r2SCAN+rVV10 run on bare Ir(111), reaction HfCl4 → HfCl3* + Cl* at a full inhibitor layer of aniline (bound by aniline → aniline*; 1.3 per nm²), 1.59 nm² cell finished: atoms-in-molecules (AIM) charge of the reacting Ir atom at the transition state = 0.12 e, atoms-in-molecules (AIM) charge of the reacting Hf atom at the transition state = 2.23 e, atoms-in-molecules (AIM) charge of the reacting Cl atom at the transition state = -0.54 e